{"formula": "ordered Sn₀.₂₅Si₀.₇₅C", "sg": "P3m1", "case": "+1.5% biaxial strain in the (0001) plane", "xc": "PBEsol", "E(ε) − E(0) [meV/atom]": 7.724, "⟨σ∥⟩ (tension positive) [GPa]": 6.872}
{"formula": "Mo6PtAl", "sg": "P-4m2", "case": "-3% uniaxial strain along [100]", "xc": "SevenNet-0 (machine-learned potential)", "E(ε) − E(0) [meV/atom]": 17.41, "longitudinal stress in uniaxial tension (+) or compression (−) [GPa]": -11.40}
{"formula": "ordered Cd₀.₂₅Mg₀.₂₅Zn₀.₅Te", "sg": "Pmm2", "case": "+1.5% uniaxial strain along [010]", "xc": "PBE", "E(ε) − E(0) [meV/atom]": 0.979, "longitudinal stress in uniaxial tension (+) or compression (−) [GPa]": 0.674}
{"formula": "GeSi₂O₆", "sg": "C222", "case": "+2% biaxial strain in the (100) plane", "xc": "PBEsol", "remark": "doubtful", "E(ε) − E(0) [meV/atom]": 5.722}